| Compound | Space group | Functional | Computed smallest direct gap [eV] |
|---|---|---|---|
| VTlRb2O4 | Imm2 | HSE06 | 4.68 |
| SnInRbI6 | Imma | HSE06 | 1.58 |